DFT results

Sb2S3 (antimony trisulfide) (C2/m, #12) by r2SCAN+D3(BJ) => cell parameter a 14.39 Å, b lattice parameter 3.788 Å, c lattice constant 9.456 Å